Simulation summary

Task: estimate the r2SCAN result for Li(O$_{2}$)$_{4}$ [R$\bar{3}$m, rhombohedral].
Answer: O–O nearest-neighbor distance 1.20 Å and shortest Li–O distance 2.10 Å

Task: estimate the r2SCAN result for Sc$_{2}$ZrRu$_{3}$ [P4/mmm, tetragonal].
Answer: shortest Sc–Ru distance 2.77 Å and shortest Zr–Ru distance 2.77 Å

Q: What does r2SCAN give for Yb$_{5}$Ag$_{3}$ [I4/mcm, tetragonal]?
A: The Ag–Ag nearest-neighbor distance is 2.81 Å and the shortest Yb–Ag distance is 3.05 Å.

Task: estimate the r2SCAN+U result for KFeInF$_{6}$ [C2/c, monoclinic].
Answer: shortest Fe–F distance 2.07 Å, shortest In–F distance 2.08 Å and shortest K–F distance 2.67 Å

Task: estimate the r2SCAN result for CsGaO$_{2}$ [Cmce, orthorhombic].
Answer: shortest Ga–O distance 1.83 Å and shortest Cs–O distance 3.01 Å

Task: estimate the r2SCAN+rVV10 result for C$_{11}$H$_{14}$Cl$_{2}$O [P2$_{1}$, monoclinic].
Answer: shortest C–H distance 1.08 Å, shortest C–O distance 1.23 Å, C–C nearest-neighbor distance 1.35 Å and shortest C–Cl distance 1.77 Å

Task: estimate the r2SCAN+rVV10 result for C$_{11}$H$_{12}$Cl$_{3}$N$_{2}$O$_{2}$PS [P$\bar{1}$, triclinic].
Answer: shortest C–S distance 1.73 Å and shortest C–Cl distance 1.77 Å

Q: What does r2SCAN+rVV10 give for C$_{26}$H$_{28}$N$_{6}$O$_{4}$S$_{2}$ [P$\bar{1}$, triclinic]?
A: The shortest H–N distance is 1.03 Å, the shortest C–H distance is 1.08 Å, the shortest C–O distance is 1.23 Å, the shortest C–N distance is 1.33 Å, the C–C nearest-neighbor distance is 1.38 Å and the shortest O–S distance is 1.51 Å.

Task: estimate the r2SCAN result for Cu$_{2}$RhGa [F$\bar{4}$3m, cubic].
Answer: Cu–Cu nearest-neighbor distance 2.54 Å, shortest Cu–Ga distance 2.54 Å and shortest Cu–Rh distance 2.54 Å

Q: What does r2SCAN+U give for Ca$_{3}$Cu$_{3}$(PO$_{4}$)$_{4}$ [P2$_{1}$/c, monoclinic]?
A: The shortest P–O distance is 1.51 Å, the shortest Cu–O distance is 1.90 Å and the shortest Ca–O distance is 2.28 Å.

Q: What does r2SCAN give for FeCo$_{3}$ [P$\bar{1}$, triclinic]?
A: The shortest Fe–Co distance is 2.42 Å and the Co–Co nearest-neighbor distance is 2.43 Å.

Q: What does r2SCAN give for KFe$_{2}$S$_{2}$ [I4/mmm, tetragonal]?
A: The shortest Fe–S distance is 2.37 Å and the shortest K–S distance is 3.31 Å.